Simulation summary

transition-state theory on HSE06-D3(BJ)//r2SCAN+rVV10 predicts that the etch step (*Ge)2(*GeH)Ge(OH) + HF(g) + H2O(g) → (*Ge)2(*GeH)GeF + H2O(g) + H2O(g) (HF replacing OH, with H2O as the proton's relay) on Ge(100)-(2×1), with one OH and one H on each dimer, and every OH on the same side of the row (at a site where one Ge atom starts bonded to O at 1.80, Ge at 2.44, Ge at 2.45, Ge at 2.51 Å, 1.28 nm² cell) (remark: r2SCAN+rVV10 missed its lab check on barriers; the products lie above the transition state) has a log10 of the rate constant of crossing the barrier in s⁻¹ (from the adsorbed state, 25 °C) of 2.4, a log10 of the rate constant of crossing the barrier in s⁻¹ (from the adsorbed state, 250 °C) of 6.6 and a log10 of the rate constant of crossing the barrier in s⁻¹ (from the adsorbed state, 600 °C) of 8.8. LDA on r2SCAN+rVV10 geometries gives a shorted capacitor of wurtzite Al0.67Sc0.33N (0001) between Pt(111) electrodes (8 cation planes thick, ordered alloy with zigzag chains of the rarer cation, fcc Pt strained to fit the film, abrupt single-domain model, with 2/3 N added for each outermost cation at its top interface, polarized toward the top interface) (remark: not checked against measurements) an out-of-plane electric field in the film (negative if it opposes the polarization) of 2.1 MV/cm. DFT (r2SCAN) gives the Cu vacancy on Al-terminated D513 Cu2Al3(0001) (ideal cut) (remark: not checked against measurements; its lowest form is Al vacancy plus Al on Cu's site; a lower path may exist; another, rearranged cut of this plane is lower; this ideal face wouldn't be stable in equilibrium) a Vineyard attempt frequency of 500 THz and a magnitude of the saddle's imaginary frequency of 2.6 THz. vdW-DF2 gives F2 adsorbed on bare TiN(100) (coverage 0.86 per nm², reacted: split into 2 × F (on Ti), 1 F-F bond opened) a shortest bond from adsorbate F to surface Ti of 1.84 Å. rev-vdW-DF2//r2SCAN+rVV10 gives the reaction nPrCOOH → C4H7O2* + H* (by O-H scission, opening one of the surface's Si-N bonds; nPrCOOH = butanoic acid) on non-crystalline Si₃N₄ with 4.3 surface NH₂ and 4.3 surface NH per square nanometer (1.16 nm² supercell) (remark: r2SCAN+rVV10 missed its lab check on barriers; its edge-sharing tetrahedra may be unusually reactive; one patch of a glass that a learned potential made; the slab has a lower form) an activation barrier (from the adsorbed state) of 0.36 eV and a transition-state energy (relative to the separated reactants) of -0.67 eV. PW6B95-D3(BJ)//ωB97X-D3(BJ) predicts that the gas-phase reaction between MoO₂I₂ and CH₃ yielding MoO₂I and CH₃I by abstraction (remark: the same calculation in ωB97M-V missed its lab check on transition metals' reaction enthalpies) has a reaction enthalpy at 298 K of 43.1 kJ/mol. PBE0-D3(BJ)//ωB97X-D3(BJ) predicts that the gas-phase ion-pair formation e⁻ + PhNO2 → Ph⁺ + NO2⁻ + e⁻ (parent molecule: nitrobenzene) (remark: not checked against measurements) has a thermochemical threshold energy at 0 K of 9.26 eV. hybrid DFT (HSE06) gives a Ru_Ge center in α-GeSe (Pnma) (remark: a charge may not be stable) a zero phonon line (hole capture at charge -1) of 1.00 eV, a relaxation energy (hole capture at charge -1) of 0.42 eV, a mean phonon energy (hole capture at charge -1) of 13 meV, a lower bound on the Huang Rhys factor (hole capture at charge -1) of 32.7, a classical barrier to nonradiative capture (hole capture at charge -1) of 0.20 eV and an emission peak if radiative (hole capture at charge -1) of 0.58 eV. RPBE gives Zr on Al's site paired with one Al vacancy in ZrAl (Cmcm) (remark: the same calculation in r2SCAN missed its lab check on diffusion in compounds) a migration barrier (along a) of 1.62 eV, an activation energy of diffusion, formation plus migration (along a, stoichiometric crystal at 300 °C) of 4.48 eV, a migration barrier (along c) of 0.84 eV and an activation energy of diffusion, formation plus migration (along c, stoichiometric crystal at 300 °C) of 3.70 eV. optB86b-vdW on r2SCAN geometries predicts that dissolved Zn in NiSi (Pnma) (rich limits set by the pure elements or spontaneous vacancies, ignoring other compounds) (remark: not checked against measurements) has an equilibrium activation energy of diffusion as an interstitial, from its most stable site (Ni-rich) of 4.16 eV and an equilibrium activation energy of diffusion as an interstitial, from its most stable site (Si-rich) of 3.18 eV. PBE0-D3(BJ)/SMD//B3LYP-D4 predicts that the splitting of the silicon model compound SiH₂(OH)-SiH₃ at the Si-Si bond by the OH⁻ anion in water (plus 3 explicit H2O, etchant conc. 1 M, proceeding associatively) (remark: this method missed its lab check) has a Gibbs energy barrier at 25 °C (largest rise from the reactants or any minimum reached first) of 53.0 kJ/mol and a log10 of the Eyring rate per bond in s⁻¹ (25 °C, 1 mol/L of etchant) of 3.5. DFT (r2SCAN) gives an O atom (neighbours Ga at 1.78 Å (which has 4 O), Ga at 1.78 Å (3 O); 3.3 Å from the defect) at an O vacancy (charge +1; the missing O was bonded to 4 Ga; nearest metals Ga at 1.7 Å, Ga at 2.1 Å, Ga at 2.2 Å, Ga at 2.3 Å and Ga at 3.3 Å) in am-Ga₂O₃ (remark: not checked against measurements; a learned potential made the glass; this form is never the stable one in HSE06) an isotropic ¹⁷O hyperfine coupling of -28.0 MHz, a principal ¹⁷O hyperfine value (smallest in size) of -16.4 MHz, a principal ¹⁷O hyperfine value (middle in size) of -17.3 MHz and a principal ¹⁷O hyperfine value (largest in size) of -50.3 MHz. rev-vdW-DF2 gives HCOOH adsorbed on the Ru(0001) surface precovered with 5.9 × 10^14 CO/cm² (surface cell area 1.02 nm²) a net Bader charge on the adsorbate of 0.06 e, a work function change on adsorption of -0.66 eV and a highest harmonic wavenumber of the adsorbate of 3097 cm-1. harmonic transition-state theory on r2SCAN+rVV10//rev-vdW-DF2 gives SiO* dissociation to O* and Si* on the Al/Co-terminated CoAl(110) surface (remark: the same calculation in rev-vdW-DF2 missed its lab check on barriers; the slab's lower magnetic state isn't used) a log10 of the forward rate constant in s⁻¹ (200 °C) of 8.9, a log10 of the forward rate constant in s⁻¹ (300 °C) of 9.6, a log10 of the forward rate constant in s⁻¹ (400 °C) of 10.0, a log10 of the backward rate constant in s⁻¹ (300 °C, per site at unit coverages) of 8.8 and a log10 of the reaction probability per collision from the gas (300 °C) of 0.0. r2SCAN ΔSCF on r2SCAN+rVV10 geometries gives a C atom (bonded to H and 2 C, and to Mo of the surface; C-C 1.44 to 1.47 Å, C-surface Mo 2.46 Å) of intact adsorbed thiophene on bare Mo(110) (coverage 0.89 per nm²) (remark: not checked against measurements; at best metastable, as a reacted form is lower) a core-level C 1s binding-energy shift (relative to C bonded to H and 2 C in gaseous thiophene, after adding the adsorbate-free surface's work function) of -1.22 eV, an initial-state part of the C 1s shift (relative to C bonded to H and 2 C in gaseous thiophene, after adding the adsorbate-free surface's work function) of 1.89 eV and a final-state (screening) part of the C 1s shift (relative to C bonded to H and 2 C in gaseous thiophene, after adding the adsorbate-free surface's work function) of -3.11 eV. r2SCAN with semicore states gives an O atom (bonded to 1 In and 3 Zn at 1.92 to 2.13 Å) in amorphous multicomponent oxide with In, Ga and Zn cations in a mole ratio of 2:1:1 (pristine, quenched model 7) (remark: such values missed their lab check; a learned potential made the glass) a quadrupole coupling C_Q of ¹⁷O of -2.64 MHz.